The reaction Ru(chd)(CO)3 → Ru(chd)(CO)2* + CO (Ru(chd)(CO)3 = tricarbonyl(1,3-cyclohexadiene)ruthenium) at a full inhibitor layer of acetic acid (bound by AcOH + OH* → C2H3O2* + H2O; 3.4 per nm²), less one molecule per cell, on amorphous SiO2 with 4.1 OH/nm² (surface cell area 1.45 nm², p = 10 Pa) was studied in transition-state theory on r2SCAN+rVV10 (remark: not checked against measurements; one patch of a glass that a learned potential made; the slab has a lower form; with estimated vibrations), where its Arrhenius activation energy for reaction from the adsorbed state (250 °C) equals 1.62 eV, its base-10 logarithm of the Arrhenius A factor for reaction from the adsorbed precursor state in s⁻¹ at 250 °C equals 14.3, its log10 of the first-order rate constant for reaction of the adsorbed species, in s⁻¹, at 250 °C equals -1.3, its log10 of the backward rate constant (s⁻¹) at 250 °C equals 11.2, its Arrhenius activation energy for desorption of the gaseous product at 250 °C equals 0.13 eV and its lg(A/s⁻¹), desorption of the gaseous product, T = 250 °C equals 13.5. A Zn atom (bonded to 4 O at 1.89 to 2.32 Å) in non-crystalline In–Ga–Zn oxide with [In]:[Ga]:[Zn] = 1:1:4 (melt-quench model no. 4, without defects) was studied in HSE06 on r2SCAN geometries (remark: such values missed their lab check; a learned potential made the glass), where its nuclear quadrupole coupling constant C_Q of ⁶⁷Zn equals 37.8 MHz. Within optB88-vdW//rev-vdW-DF2, Al-terminated θ-CuAl2(001) with adsorbed cyclo[CH2CH2CH2CH2CH] (remark: the same calculation in rev-vdW-DF2 missed its lab check) is found to have a formation energy relative to CH4(g) and H2(g) of 3.34 eV. a two-atom system of uncharged Hf and Os in free space (lowest potential curve found, separated-atom asymptote set to zero) was studied in scalar-relativistic r2SCAN (remark: not checked against measurements; lacks spin-orbit coupling, which matters here), where its pair interaction energy at an interatomic distance of 1.8 Å equals -2.959 eV and its pair interaction energy at an interatomic distance of 2 Å equals -5.063 eV. Within rev-vdW-DF2//r2SCAN+rVV10, the reaction GaCl3* → Ga vacancy + GaCl3(g) at a top Ga atom (originally bonded to 5 F) on GaF3(01-12), fivefold site (2.01 nm² surface cell) (remark: not checked against measurements; a state may be metastable) is found to have an energy cost of releasing the etch product from the surface into the gas phase of 2.06 eV. Within r2SCAN + SOC + Boltzmann transport with a constant mean free path, Y3InC (space group Pm-3m) (r2SCAN-relaxed structure) (remark: not checked against measurements; its Fermi surface is small, so slight doping could change this greatly) is found to have a Δρ⊥/ρ0 (orbital, averaged over three axes, Bλ = 100 T·nm) of 6.4 %, a Δρ⊥/ρ0 (orbital, averaged over three axes, Bλ = 1000 T·nm) of 230 %, an orbital contribution to the longitudinal magnetoresistance at Bλ = 100 T nm, averaged over x, y and z of 1.8 % and an orbital contribution to the longitudinal magnetoresistance at Bλ = 1000 T nm, averaged over x, y and z of 13 %. Within optB88-vdW//rev-vdW-DF2, the (111) surface of TiSi (space group Pnma) (outer planes as cut: Si/Si/Ti/Si at depths of 0.0/0.3/1.0/1.1 Å, axes: 6.5 × 3.6 × 5.0 Å) (remark: not checked against measurements) is found to have a surface formation energy (at mid-range chemical potentials) of 1.86 J/m². t-BaTiO3(001) (space group P4mm) between TiC(001) electrodes in short circuit (17 cation planes thick, ending in TiO2, rock-salt TiC strained to fit the film, abrupt single-domain model, planes counted from the interface that the polarization points away from) was studied in r2SCAN+rVV10 (remark: not checked against measurements; the electrode is strained by up to 8.2%), where its DOS at the Fermi level in cation layer 7 equals 7.1e-05 per eV per cation, its DOS at the Fermi level in cation layer 8 equals 1.4e-06 per eV per cation, its DOS at the Fermi level in cation layer 9 equals 0.00020 per eV per cation, its DOS at the Fermi level in cation layer 10 equals 6.8e-06 per eV per cation, its DOS at the Fermi level in cation layer 11 equals 0.0015 per eV per cation and its DOS at the Fermi level in cation layer 12 equals 5.1e-05 per eV per cation. An O atom (bonded to 2 In and 2 Zn at 1.98 to 2.17 Å) in non-crystalline In–Ga–Zn oxide with [In]:[Ga]:[Zn] = 3:1:2 (melt-quench model no. 3, without defects) was studied in r²SCAN (remark: such values missed their lab check; a learned potential made the glass), where its oxygen-17 quadrupolar coupling C_Q equals -2.80 MHz and its electric field gradient asymmetry parameter equals 0.38. Within r2SCAN on r2SCAN+rVV10 geometries, Zr on the Hf sublattice at the 180° domain boundary on (010) in polar orthorhombic HfO2 (Pca2_1, No. 29) (with the tetragonal pattern reversed and the polar layers in register, which is locally Pbca, at +1% biaxial strain across the polar axis, charge 0, defect at (0, 0, 0) of the non-polar parent's cell, one defect per 53 Å² of wall) (remark: not checked against measurements) is found to have a defect–domain-wall binding energy (positive = attractive) of 0.002 eV and a magnitude of the defect energy difference between the two domains of 0.000 eV. Methoxo(methyl)bis(methylcyclopentadienyl)hafnium adsorbed on a full inhibitor layer of ethanol (bound by EtOH → C2H5O* + ½ H2; 6.7 per nm²) on clean W(110) surface (1.48 nm² supercell) was studied in transition-state theory on optB88-vdW//r2SCAN+rVV10 (remark: not checked against measurements; with estimated vibrations), where its Arrhenius desorption activation energy of the intact molecule at 250 °C equals 0.84 eV, its common logarithm of k_des in s⁻¹ for the molecularly adsorbed species leaving intact at 150 °C equals 8.7, its common logarithm of k_des in s⁻¹ for the molecularly adsorbed species leaving intact at 250 °C equals 10.7 and its common logarithm of k_des in s⁻¹ for the molecularly adsorbed species leaving intact at 350 °C equals 12.0. Within ωB97M-V//ωB97X-D3(BJ), the gas-phase dissociative ionization e⁻ + VO(OiPr)2 → V(OiPr)2⁺ + O + 2 e⁻ (remark: not checked against measurements) is found to have a 0 K thermochemical threshold energy of 12.67 eV. CH3C adsorbed on Ru(0001) was studied in rev-vdW-DF2, where its net Bader charge of the adsorbate equals -0.41 e, its adsorption-induced work function shift Δφ for a surface area of 1.02 nm² per adsorbate equals -0.35 eV and its highest harmonic vibrational frequency of the adsorbate equals 2980 cm^-1. Within HSE06 on r2SCAN geometries, a Zn atom (bonded to 4 O at 1.91 to 2.16 Å) in a-InGaZnO4 (cooling rate 270 K/ps) (melt-quench model no. 5, without defects) (remark: such values missed their lab check; a learned potential made the glass) is found to have a nuclear quadrupole coupling constant C_Q of ⁶⁷Zn of 18.9 MHz. Ce-alloyed polar Pca2₁ Hf0.5Zr0.5O2 with Ce on 12.5% of cation sites (biaxially strained (0%) (111) film, one Hf14Zr14Ce4O64 special quasi-random supercell, monodomain state, direction 1 the long axis and direction 3 the polar axis, with P measured from fluorite) was studied in r²SCAN (remark: not checked against measurements), where its elastic stiffness C11 equals 339 GPa, its elastic stiffness C22 equals 386 GPa, its elastic stiffness C33 equals 382 GPa, its elastic stiffness C23 equals 134 GPa, its elastic stiffness C13 equals 110 GPa and its elastic stiffness C12 equals 136 GPa. Within optB88-vdW//rev-vdW-DF2, the reaction CHC* → CH* + C* on Ir(211) (remark: the same calculation in rev-vdW-DF2 missed its lab check) is found to have a forward activation barrier from the adsorbed reactant of 1.31 eV.